Simulation summary

DFT (r2SCAN) gives amorphous indium gallium zinc oxide (In:Ga:Zn = 5:1:3 in atomic ratio) with interstitial hydrogen (defect charge -1, three In–H bonds of 2.00, 2.05 and 2.29 Å, nearest O at 2.45 Å from H) (remark: a learned potential made the glass; this method's wavenumbers just missed their lab check) a highest harmonic wavenumber of H of 1064 1/cm and a Q_B(H) of -0.47 e.
DFT (r2SCAN) gives an O vacancy holding one H in amorphous In-Ga-Zn oxide (In:Ga:Zn = 2:1:2) (charge -1, with H bonded to In at 1.84 Å, In at 2.23 Å, and 2.63 Å from the nearest O) (remark: a learned potential made the glass; this method's wavenumbers just missed their lab check) a highest harmonic wavenumber of H of 1354 1/cm and a Q_B(H) of -0.45 e.
DFT (r2SCAN) gives amorphous indium gallium zinc oxide (In:Ga:Zn = 10:1:1 in atomic ratio) with interstitial hydrogen (In–H configuration (1.81 Å), 2.51 Å between H and the closest O, charge state q = -1) (remark: a learned potential made the glass; this method's wavenumbers just missed their lab check) a highest harmonic wavenumber of H of 1478 1/cm and a Q_B(H) of -0.43 e.
DFT (r2SCAN) predicts that amorphous indium gallium zinc oxide (In:Ga:Zn = 2:1:3 in atomic ratio) with interstitial hydrogen (defect charge -1, three Zn–H bonds of 1.66, 1.78 and 1.86 Å, nearest O at 2.61 Å from H) (remark: a learned potential made the glass; this method's wavenumbers just missed their lab check) has a highest harmonic wavenumber of H of 1515 1/cm and a Q_B(H) of -0.44 e.
DFT (r2SCAN) gives H_O (one H on an O site) in amorphous InGaZnO4 (Ga–H configuration (1.56 Å), 2.62 Å between H and the closest O, charge state q = -1) (remark: a learned potential made the glass; this method's wavenumbers just missed their lab check) a highest harmonic wavenumber of H of 1917 1/cm and a Q_B(H) of -0.46 e.
DFT (r2SCAN) predicts that an O vacancy holding one H in amorphous In-Zn oxide (In:Zn = 1:2) (charge +1, with H bonded to Zn at 1.66 Å, Zn at 1.82 Å, Zn at 2.21 Å, and 2.81 Å from the nearest O) (remark: a learned potential made the glass; this method's wavenumbers just missed their lab check) has a highest harmonic wavenumber of H of 1410 1/cm and a Q_B(H) of -0.45 e.
DFT (r2SCAN) gives interstitial H in amorphous In-Ga-Zn oxide (In:Ga:Zn = 1:1:4) (charge -1, with H bonded to Zn at 1.63 Å, Zn at 1.98 Å, and 2.72 Å from the nearest O) (remark: a learned potential made the glass; this method's wavenumbers just missed their lab check) a highest harmonic wavenumber of H of 1491 1/cm and a Q_B(H) of -0.45 e.
DFT (r2SCAN) predicts that an O vacancy holding one H in amorphous Ga-Zn oxide (Ga:Zn = 5:1) (charge -1, with H bonded to Ga at 1.60 Å, and 2.41 Å from the nearest O) (remark: a learned potential made the glass; this method's wavenumbers just missed their lab check) has a highest harmonic wavenumber of H of 1738 1/cm and a Q_B(H) of -0.45 e.
DFT (r2SCAN) predicts that interstitial H in amorphous In2O3 (charge -1, with H bonded to In at 2.11 Å, In at 2.20 Å, In at 2.40 Å, and 2.44 Å from the nearest O) (remark: a learned potential made the glass; this method's wavenumbers just missed their lab check) has a highest harmonic wavenumber of H of 923 1/cm and a Q_B(H) of -0.51 e.
DFT (r2SCAN) predicts that an O vacancy occupied by a single H atom in amorphous In-Ga-Zn-O (In:Ga:Zn = 1:4:1) (+1 charge state, H–Ga bond lengths 1.71 Å and 1.80 Å, shortest H···O distance 2.64 Å) (remark: a learned potential made the glass; this method's wavenumbers just missed their lab check) has a highest harmonic wavenumber of H of 1421 1/cm and a Q_B(H) of -0.45 e.
DFT (r2SCAN) predicts that an O vacancy occupied by a single H atom in amorphous In-Ga-Zn-O (In:Ga:Zn = 5:1:6) (Zn–H–In bridge in charge state +1, Zn–H 1.69 Å, H–In 1.95 Å, min. H···O separation 2.52 Å) (remark: a learned potential made the glass; this method's wavenumbers just missed their lab check) has a highest harmonic wavenumber of H of 1280 1/cm and a Q_B(H) of -0.43 e.
DFT (r2SCAN) predicts that an O vacancy occupied by a single H atom in amorphous In-Ga-Zn-O (In:Ga:Zn = 4:2:3) (+1 charge state, H–In bond lengths 1.99 Å and 2.08 Å, shortest H···O distance 2.54 Å) (remark: a learned potential made the glass; this method's wavenumbers just missed their lab check) has a highest harmonic wavenumber of H of 1049 1/cm and a Q_B(H) of -0.49 e.
DFT (r2SCAN) gives amorphous indium gallium zinc oxide (In:Ga:Zn = 3:2:1 in atomic ratio) with interstitial hydrogen (-1 charge state, H–Ga bond lengths 1.73 Å and 1.92 Å, shortest H···O distance 2.37 Å) (remark: a learned potential made the glass; this method's wavenumbers just missed their lab check) a highest harmonic wavenumber of H of 1413 1/cm and a Q_B(H) of -0.50 e.
DFT (r2SCAN) gives a V_O filled by one H in amorphous Ga-Zn-O, Ga:Zn = 1:1 (-1 charge state, H–Zn bond lengths 1.57 Å and 1.73 Å, shortest H···O distance 2.55 Å) (remark: a learned potential made the glass; this method's wavenumbers just missed their lab check) a highest harmonic wavenumber of H of 1801 1/cm and a Q_B(H) of -0.39 e.
DFT (r2SCAN) predicts that amorphous indium gallium tin oxide (In:Ga:Sn = 4:1:1 in atomic ratio) with interstitial hydrogen (defect charge -1, three In–H bonds of 1.83, 1.96 and 2.42 Å, nearest O at 2.19 Å from H) (remark: a learned potential made the glass; this method's wavenumbers just missed their lab check) has a highest harmonic wavenumber of H of 1542 1/cm and a Q_B(H) of -0.42 e.
DFT (r2SCAN) predicts that an O vacancy holding one H in amorphous In-Ga-Zn oxide (In:Ga:Zn = 1:2:1) (charge -1, with H bonded to Ga at 1.60 Å, Zn at 1.92 Å, In at 2.43 Å, and 2.37 Å from the nearest O) (remark: a learned potential made the glass; this method's wavenumbers just missed their lab check) has a highest harmonic wavenumber of H of 1710 1/cm and a Q_B(H) of -0.45 e.